Q: What does r2SCAN on r2SCAN+rVV10 geometries give for a surface Al atom (bonded to 3 O, and to Cl of the adsorbate; 0.4 Å above the adsorbate-free surface's top heavy atom; Al-O 1.71 to 1.81 Å, Al-adsorbate Cl 2.23 Å) beside intact adsorbed SnCl4 on bare (0001) surface of α-Al$_2$O$_3$ (surface concentration Γ = 0.73 nm⁻²) (remark: partly dissociated, with a bond stretched by over 18%; at best metastable, as a reacted form is lower)?
A: The Bader effective charge of aluminum in the ground state is 2.47 e and the net Bader charge of the core-ionized aluminum atom, core-hole charge included is 2.88 e.